Simulation summary

Task: estimate the PET-OMat-S (machine-learned potential) result for CeYCu2Zn2P4 in Pm, monoclinic (periodic 1/1 multilayer).
Answer: formation energy -0.77 eV/atom

Q: What does r²SCAN+rVV10 give for a 2D form of Ge2Sb2S5?
A: The formation energy is -0.25 eV/atom.